First-principles data

Formula	Symmetry	Theory	Density of states within about 0.4 eV of the Fermi level [states/eV per atom]
aluminium diboride	P6/mmm, #191	DFT-r2SCAN	0.122